Calculated properties

Within PET-OMAD-S (machine-learned potential), the (110) facet of ordered W0.6Mo0.4 in C2/m, no. 12 (8.4 Å film) is found to have a γ_surf of 3.45 J m-2. Within PBE, a (111) film of Fe3Ga (about 8 Å thick) is found to have a density of states within about 0.2 eV of the Fermi energy of 0.923 states/eV per atom, a DOS spin polarization near EF of -50.72 % and a maximum atom-resolved spin moment of 2.540 μ_B.